DFT results

PET-OMat-S (machine-learned potential) run on Fe₅B₂Si [I4/mcm, #140], nickel at the iron position (Ni(Fe)) (3-fold site), 1 in 20 finished: substitution energy = 0.21 eV
r2SCAN+rVV10 run on MgMnF₄(010) surface [C2/c, #15], 10.8 Å film finished: electron affinity = 2.90 eV
DFT (PBEsol) run on AgHg₃BiO₆ [R-3c, #167] (remark: doubtful: the cell is unstable against strain in DFT) finished: elastic constant C11 = 47.76 GPa, elastic constant C12 = 71.54 GPa, elastic constant C13 = 41.08 GPa, elastic constant C33 = 99.68 GPa, elastic constant C44 = 6.95 GPa
HSE12s run on PdAg2GaF6 [P-1], (110) surface, 9.7 Å film (remark: doubtful: the cells may differ in a second way, such as a distortion that only some of them made, so their differences needn't come from the stated change) finished: density of states within about 0.2 eV of the Fermi level = 0.181 states/eV per atom